Computed values

Task: estimate the vdW-DF-cx result for gold-site copper (next to 11 Au and 1 Ir) in tetragonal IrAu8 in I4/mmm (dopant: Cu, 6.25%).
Answer: density of states within about 0.4 eV of the Fermi level 0.553 states/eV per atom